Calculated properties

Q: What does r²SCAN give for PbSi5C6 [P31m, No. 157]?
A: The orientationally averaged effective hole mass (harmonic average) is 0.619 m0.

Q: What does GGA-PBE give for HfZrTi2O8 [C222, No. 21] (remark: doubtful)?
A: The orientationally averaged effective hole mass (harmonic average) is 2.583 m0.

Task: estimate the LDA result for vacancy-ordered double perovskite cesium hexachlorotellurate(IV) [Fm-3m, No. 225] (under biaxial strain of +1% in the (001) plane) (remark: doubtful).
Answer: orientationally averaged effective hole mass (harmonic average) 2.625 m0

Q: What does GGA-PBE give for KAu3O2 [P-3m1, No. 164]?
A: The orientationally averaged effective hole mass (harmonic average) is 0.625 m0, the c11 is 22.09 GPa, the c12 is 14.50 GPa, the c13 is 4.93 GPa and the c33 is 9.92 GPa.

Task: estimate the GGA-PBEsol result for WMoO6 [P21] (remark: doubtful).
Answer: orientationally averaged effective hole mass (harmonic average) 1.693 m0

Task: estimate the LDA result for ordered In0.4Ga0.6N [R3m, No. 160].
Answer: orientationally averaged effective hole mass (harmonic average) 0.234 m0

Task: estimate the r²SCAN result for TiSn4S8Se2 [P3m1, No. 156].
Answer: orientationally averaged effective hole mass (harmonic average) 0.599 m0

Q: What does GFN1-xTB (tight binding) give for hexagonal boron nitride (P = 1 GPa) (remark: doubtful)?
A: The orientationally averaged effective hole mass (harmonic average) is 1.204 m0.